DFT results

compound; space group; system; method; remark; result
gas-phase negative ion formation via e⁻ + SnBrI₃ → SnBrI₂ + I⁻; -; -; B2GP-PLYP-D3(BJ)//ωB97X-D3(BJ); not checked against measurements; thermodynamic threshold energy at 0 K -0.60 eV
isolated Be⁰–Sc⁰ atom pair; -; unrestricted formalism, lowest electronic state obtained; scalar-relativistic Hartree-Fock; unlike r2SCAN's; "Nα − Nβ at R = 1.4 Å 3; Nα − Nβ at R = 1.5 Å 3; Nα − Nβ at R = 2 Å 1; Nα − Nβ at R = 2.2 Å 1"
ZnInGaO4; R3m; Y on In's site, ordered model, neutral, 1e20 defects/cm³, averaged over directions; PBEsol (partly with r2SCAN force constants) + T-matrix and Boltzmann transport; "the same calculation in r2SCAN missed its lab check; the real, disordered material conducts heat much less well; probably a little high, from the phonon mesh"; "decrease in the lattice contribution to the thermal conductivity at 300 K 2.6 %; 1/κ_defective − 1/κ_pristine at 300 K 1.1 m K/kW"
gas-phase dissociative attachment (e + As(SH) → SH + As⁻); -; -; PBE0-D3(BJ)//ωB97X-D3(BJ); not checked against measurements; thermodynamic threshold energy at 0 K 1.80 eV
bare W(110); -; "reaction C5H13O2Si* + H2 → C5H14O2Si + H* at a full inhibitor layer of trimethoxy(propyl)silane (bound by Si(nPr)(OMe)3 → SiC5H13O2* + CH2O* + ½ H2; 2.0 per nm²), 1.48 nm² cell"; r2SCAN+rVV10; "this method missed its lab check on layers' densities and losses; the reference surface relaxed to a lower form"; "reaction energy from the separated reactants to the adsorbed products -0.39 eV; ΔE_rxn (separated reactants → separated products) 1.38 eV; desorption energy of the gaseous by-product 1.77 eV"
bcc Mo(110)/melt-quenched TaN/bcc Mo(110) junction with a TaN thickness of about 5 Å; -; small samples, N = 3, lowest-energy one taken, film stack named from the bottom layer upward, close-packed directions parallel; PBEsol + Landauer transport; "the same calculation in r2SCAN missed its lab check on sharp joins of pure metals; a learned potential made the glass; the film has reacted with the leads"; "specific resistance 2.29 fΩ m²; ⟨R⟩, average electron reflection probability 73.3 %; Landauer conductance per unit cross-sectional area 0.3199 ×10¹⁵ S/m²"
α-cristobalite SiO2(101) with 4.9 single silanols per nm²; -; "etch step (*NH)2(*O)SiF + HCl(g) → (*NH)2SiClF + *OH (HCl breaking the Si-O back bond; NH in place of two of the site's O neighbours), 1.63 nm² cell"; r2SCAN+rVV10; -; "zero-point energy correction to the barrier relative to the adsorbed reactant 0.05 eV; ZPE correction to ETS (referenced to the separated reactants) 0.10 eV; ZPE correction to the reactant adsorption energy 0.05 eV; change in zero-point energy from the separated reactants to the product 0.12 eV"
gas-phase reaction Mo((CH3)3CN)2(N(CH3)2)2 → MoH((CH3)3CN)2(N(CH3)2) + CH3NCH2; -; -; optB88-vdW//PBE0-D3(BJ); the same calculation in ωB97M-V missed its lab check on main-group barriers; activation enthalpy of an individual reaction step at 298 K 178.4 kJ/mol